paratellurite (tellurium(IV) oxide), Crᵢ defect
functional: DFT-HSE06
remark: this charge state isn't settled
nearest-neighbour Cr–O distance, charge state +4: 1.68 Å
nearest-neighbour Cr–O distance, charge state +3: 1.88 Å
nearest-neighbour Cr–O distance, charge state +2: 1.94 Å
nearest-neighbour Cr–O distance, charge state -1: 1.88 Å
nearest-neighbour Cr–O distance, charge state -2: 1.92 Å

YAG (yttrium aluminium garnet) (space group Ia-3d), Crᵢ defect
functional: DD-RSH-CAM
nearest-neighbour Cr–O distance, charge state +5: 1.59 Å
nearest-neighbour Cr–O distance, charge state +4: 1.75 Å
nearest-neighbour Cr–O distance, charge state +3: 1.82 Å
nearest-neighbour Cr–O distance, charge state +2: 1.90 Å
nearest-neighbour Cr–O distance, charge state +1: 1.92 Å

cubic scandium sesquioxide (space group Ia-3), Cr_Sc defect, at the 8a Wyckoff position with 6 O nearest neighbours, average distance 2.12 Å
functional: DD-RSH-CAM
remark: this charge state isn't settled
nearest-neighbour Cr–O distance, charge state -3: 2.08 Å
displacement of Cr from the lattice site in charge state -3: 0.05 Å